Simulation summary

| Compound | Symmetry | Case | Theory | Nearest-neighbour Ru–N distance, charge state 0 [Å] | Ru displacement from the ideal lattice site, charge state 0 [Å] | Nearest-neighbour Ru–N distance, charge state -1 [Å] | Ru displacement from the ideal lattice site, charge state -1 [Å] | Nearest-neighbour Ru–N distance, charge state -2 [Å] | Ru displacement from the ideal lattice site, charge state -2 [Å] |
|---|---|---|---|---|---|---|---|---|---|
| Al7GaN8 | Cm, No. 8 | Ru replacing Ga, an ordered alloy | DD-RSH-CAM | 2.01 | 0.17 | 2.10 | 0.13 | 2.18 | 0.20 |